Calculated properties

We ran DFT-LDA on KAu2Cd3 (space group C2/m) and found that its bulk elastic modulus is 42 GPa.